First-principles data

[r²SCAN on r²SCAN+rVV10 geometries] adsorbate-free Ru(10-10), surface Ru atom (bonded to 12 Ru; 2.2 Å below the surface's top heavy atom; one of 8 alike): Q_Bader of Ru (ground state) = 0.06 e, QTAIM charge of Ru in the presence of the core hole, including the hole's charge = -0.26 e